First-principles data

NH2/RuO2(110) adsorption system with a bare substrate, undissociated, 0.85 molecules/nm² by vdW-DF2 → shortest bond from adsorbate N to surface Ru 1.93 Å
N2O adsorbed on Ru(0001) precovered with trimethylenemethane at 2.9 per nm², 1.02 nm² cell, tmm: trimethylenemethane by rev-vdW-DF2 → shortest bond from adsorbate N to surface Ru 1.99 Å, shortest bond from adsorbate O to surface Ru 2.10 Å, N-N bond length within the adsorbate 1.35 Å, N-O bond length within the adsorbate 1.39 Å